crystal & space group & system & theory & result \\
\hline
ZrHfCN & P3m1 & under uniaxial strain of +2.4% in the [1$\bar{1}$00] direction, other dimensions fixed & PET-OMat-S (machine-learned potential) & energy relative to the unstrained structure 9.594 meV atom⁻¹; applied uniaxial stress (σ > 0 for tension) 10.01 GPa \\
TaTiGe$_{2}$ & Cmmm & at 5 GPa & r²SCAN & cell length a 3.598 Å; unit-cell edge length b 4.671 Å; c-axis lattice parameter 7.538 Å; density ρ 9.806 g/cm³; mean nearest-neighbour (NN) spacing 2.586 Å; Ta-site bond length averaged over the 12 nearest neighbours 2.876 Å \\